Computed values

α-cristobalite SiO2(101) slab with 4.9 single Si–OH groups per square nanometer of surface, reaction O-H* + Ti(C5Me5)(OMe)3 → O-Ti(OMe)3* + C5Me5H (first ligand exchange), calculated in a cell of 1.63 square nanometers by HSE06-D3(BJ)//r²SCAN+rVV10 (remark: r2SCAN+rVV10 missed its lab check on barriers) → energy barrier relative to the adsorbed reactants 1.42 eV, energy of the activated complex with the isolated reactants taken as zero 0.03 eV, reverse barrier from the adsorbed products 0.85 eV
Ge(110) surface with each topmost Ge atom bonded to one F atom, etch step (*Ge)(*GeF)GeF2 + HF(g) → (*GeF)GeF3 + *GeH (HF breaking the Ge-Ge back bond; once the site has reacted with 1 F2), computational cell spanning 1.36 nm² in the surface plane by RPBE//r²SCAN+rVV10 (remark: r2SCAN+rVV10 missed its lab check on barriers) → activation barrier relative to the adsorbed reactants 1.13 eV, transition-state energy minus the sum of the isolated reactant energies 1.06 eV, E_a (reverse) 1.14 eV